## HfRh2Sr4O9 in No. 150
r2SCAN results
formation energy: -2.62 eV atom⁻¹